The (0001) surface of NiTi3S6 (R-3) (ending in Ni over 3 S) was studied in r²SCAN, where its E$_{vac}$ − E$_F$ equals 4.34 eV.
The (0 0 1) facet of tetragonal FePd$_3$Pt$_4$ (I4/mmm) (terminated by 2 Pd, with 2 Pt beneath) was studied in r²SCAN, where its E$_{vac}$ − E$_F$ equals 5.04 eV.
The (10-11) facet of rhombohedral Ba$_3$Ru$_2$IrO$_9$ (R-3m) (BaO-terminated, with Ba beneath) was studied in r²SCAN, where its E$_{vac}$ − E$_F$ equals 2.40 eV.
Within r²SCAN, the (0001) facet of CaCu5-type YCu$_5$ (terminated by 3 Cu, with YCu$_2$ beneath) is found to have an E$_{vac}$ − E$_F$ of 4.53 eV.
Within r²SCAN, the (10-11) facet of hexagonal ScMn$_6$Sn$_6$ (P6/mmm) (terminated by 2 Sn, with 3 Mn beneath) is found to have an E$_{vac}$ − E$_F$ of 4.35 eV.
The (0 0 1) facet of tetragonal GdAg$_2$Si$_2$ (I4/mmm) (Si-terminated, with Gd beneath) was studied in r²SCAN, where its E$_{vac}$ − E$_F$ equals 4.80 eV.
The (10-11) facet of rhombohedral Sr$_3$MgIrO$_6$ (R-3c) (O-terminated, with SrMg beneath) was studied in r²SCAN, where its E$_{vac}$ − E$_F$ equals 2.97 eV.
Within r2SCAN+rVV10, the (0 0 1) facet of orthorhombic Y$_3$SiTe$_2$ (Immm) (Te-terminated, with Y beneath) is found to have an E$_{vac}$ − E$_F$ of 3.19 eV.
The (0 0 1) facet of orthorhombic Y$_3$InO (Ama2) (Y-terminated, with Y and O beneath) was studied in r2SCAN+rVV10, where its E$_{vac}$ − E$_F$ equals 3.48 eV.
Within r²SCAN, the (10-12) facet of hexagonal GdZnTl (P6$_3$/mmc) (ZnTl-terminated, with 2 Gd beneath) is found to have an E$_{vac}$ − E$_F$ of 3.64 eV.
The (1 1 0) facet of A15 Nb$_3$Ga (Pm-3n) (Ga-terminated, with Nb beneath) was studied in r²SCAN, where its E$_{vac}$ − E$_F$ equals 4.87 eV.
The (101) surface of SrPtGe3 (I4mm) (ending in Sr over Ge) was studied in r²SCAN, where its E$_{vac}$ − E$_F$ equals 2.04 eV.
Within r²SCAN, the (100) surface of LaYMn4Ge4 (P4/mmm) (ending in YMn2Ge2 over LaMn2Ge2) is found to have an E$_{vac}$ − E$_F$ of 4.17 eV.
The (0001) facet of hexagonal HfCo$_3$B$_2$ (P6/mmm) (HfB$_2$-terminated, with 3 Co beneath) was studied in r²SCAN, where its E$_{vac}$ − E$_F$ equals 4.07 eV.
Al7Au3Nd (10-11) (R-3c, no. 167) (terminated by Al over AuAl and Al) was studied in r²SCAN, where its E$_{vac}$ − E$_F$ equals 4.29 eV.
Within r²SCAN, the (11-21) surface of UNiGa (P-62m) (ending in Ga over Ni) is found to have an E$_{vac}$ − E$_F$ of 3.75 eV.
Cu3TmBa2O6 (103) (P4/mmm, no. 123) (terminated by O over O and O) was studied in r²SCAN, where its E$_{vac}$ − E$_F$ equals 4.25 eV.
Within r²SCAN, the (0 1 0) facet of monoclinic Sr$_7$Ru$_4$O$_{19}$ (C2/m) (terminated by a half-occupied layer of O, with Sr$_7$Ru$_4$O$_7$, 12 O and Sr$_7$Ru$_4$O$_7$ beneath) is found to have an E$_{vac}$ − E$_F$ of 5.27 eV.
Within r²SCAN, the (1 0 0) facet of tetragonal Ti$_2$CoPd (P4/mmm) (terminated by a half-occupied layer of Ti, with CoPd beneath) is found to have an E$_{vac}$ − E$_F$ of 3.42 eV.
The (0 0 1) facet of orthorhombic CoRh$_4$Ga$_3$ (Pmmm) (RhGa-terminated, with Rh beneath) was studied in r²SCAN, where its E$_{vac}$ − E$_F$ equals 4.82 eV.
The (1 1 0) facet of cubic La$_3$GaO (Pm-3m) (terminated by a half-occupied layer of La, with LaGaO beneath) was studied in r2SCAN+rVV10, where its E$_{vac}$ − E$_F$ equals 2.55 eV.
The (1 0 1) facet of tetragonal YRu$_2$Ge$_2$ (I4/mmm) (terminated by a half-occupied layer of Y, with Ru beneath) was studied in r²SCAN, where its E$_{vac}$ − E$_F$ equals 3.78 eV.
The (10-11) surface of Hf2Al4C5 (R-3m) (ending in C over Hf) was studied in r²SCAN, where its E$_{vac}$ − E$_F$ equals 4.34 eV.
Within r²SCAN, the (001) surface of SrTiPt2Al (I-4m2) (ending in Sr over Pt) is found to have an E$_{vac}$ − E$_F$ of 2.03 eV.
Within r²SCAN, the (0 0 1) facet of orthorhombic TiVP (Pnma) (Ti-terminated, with P beneath) is found to have an E$_{vac}$ − E$_F$ of 4.12 eV.
Within r²SCAN, the (100) surface of MnGaAl (P42/mmc) (ending in half a plane of GaAl over Mn2GaAl) is found to have an E$_{vac}$ − E$_F$ of 4.50 eV.
Within r2SCAN+rVV10, the (10-11) facet of rhombohedral ZnSnSbAs (R3m) (Sb-terminated, with Sn beneath) is found to have an E$_{vac}$ − E$_F$ of 4.89 eV.
The (1 1 1) facet of cubic Pd$_2$TiIn (Fm-3m) (terminated by a half-occupied layer of In, with Pd beneath) was studied in r²SCAN, where its E$_{vac}$ − E$_F$ equals 4.58 eV.
The (0 0 1) facet of monoclinic Ca$_2$Pd$_2$Ga (C2/c) (Ca-terminated, with 2 Pd beneath) was studied in r²SCAN, where its E$_{vac}$ − E$_F$ equals 2.59 eV.
Within r²SCAN, the (1 0 0) facet of cubic HfSb (P2$_1$3) (HfSb-terminated, with HfSb beneath) is found to have an E$_{vac}$ − E$_F$ of 4.05 eV.
The (0001) facet of hexagonal YAgSn (P6$_3$mc) (terminated by a half-occupied layer of Y, with Ag beneath) was studied in r²SCAN, where its E$_{vac}$ − E$_F$ equals 2.24 eV.
Within r²SCAN, the (2 1 1) facet of filled skutterudite BaPt$_4$Ge$_{12}$ (Ge-terminated, with PtGe$_2$ (out of Pt$_2$Ge$_2$) and Ge beneath) is found to have an E$_{vac}$ − E$_F$ of 4.45 eV.